DFT results

Crystal  Space group  System  Theory  Remark  Formation energy (EF = Eg/2) [eV]
LiAuF4  C2/c  Au on Li's site, in the growth that favours it most  r2SCAN with HSE06 band edges  further charges may be stable  1.27
trigonal magnesium bismuthide  -  substitutional Zn impurity at the Mg site (Zn_Mg), site 2d at 1/3 2/3 0.37, in the growth that favours it most  r2SCAN+rVV10 with HSE06 band edges  -  0.19
Sn3GeO8  Immm, no. 71  Sn vacancy (V_Sn), site 4f at 0.25 0.5 0, in the growth that favours it most  r2SCAN with HSE06 band edges  further charges may be stable  8.42
Mg4SnSe6  Cc, no. 9  substitutional F impurity at the Se site (F_Se), site 4a at 0.12 0.27 0.29, in the growth that favours it most  r2SCAN+rVV10 with HSE06 band edges  -  1.30
PtSnTe  Pca2_1, no. 29  substitutional N impurity at the Te site (N_Te), in the growth that favours it most  r2SCAN with HSE06 band edges  further charges may be stable  5.02
beta-zinc diphosphide  P2_1/c, no. 14  substitutional N impurity at the P site (N_P), site 4e at 0.08 0.74 0.89, in the growth that favours it most  r2SCAN with HSE06 band edges  -  1.33
cesium hexafluorozirconate (Cs2ZrF6)  P-3m1, no. 164  substitutional Sr impurity at the Cs site (Sr_Cs), in the growth that favours it most  r2SCAN with HSE06 band edges  further charges may be stable  -1.39
2H-tungsten diselenide  -  substitutional Re impurity at the W site (Re_W), in the growth that favours it most  r2SCAN+rVV10 with HSE06 band edges  -  0.74
chalcopyrite copper gallium telluride  I-42d, no. 122  interstitial Cu (Cu_i), in the growth that favours it most  r2SCAN+rVV10 with HSE06 band edges  -  1.52
P-copper(I) tetrathiomolybdate  -  substitutional Nb impurity at the Mo site (Nb_Mo), in the growth that favours it most  r2SCAN+rVV10 with HSE06 band edges  -  0.42
zinc tungstate (ZnWO4)  P2/c, no. 13  substitutional Li impurity at the Zn site (Li_Zn), in the growth that favours it most  r2SCAN with HSE06 band edges  -  0.39
BaMg5Bi4  P-3m1, no. 164  Mg vacancy (V_Mg), site 1b at 0 0 0.5, in the growth that favours it most  r2SCAN+rVV10 with HSE06 band edges  -  0.67
yttrium trifluoride (YF3)  P6_3/m, no. 176  substitutional Zr impurity at the Y site (Zr_Y), in the growth that favours it most  r2SCAN with HSE06 band edges  -  -1.30
ZnBeSe2  I-42d, no. 122  substitutional vanadium impurity at the Zn site, in the growth that favours it most  r2SCAN with HSE06 band edges  -  1.26
C16H14N4O6  P2_1/c, no. 14  C vacancy (V_C), site 4e at 0.31 0.65 0.2, in equilibrium with the phases into which the crystal would decompose  r2SCAN+rVV10 with HSE06 band edges  further charges may be stable  0.61
Bi2O2(SO4)  C2/c, no. 15  substitutional Mg impurity at the Bi site (Mg_Bi), in the growth that favours it most  r2SCAN with HSE06 band edges  -  0.62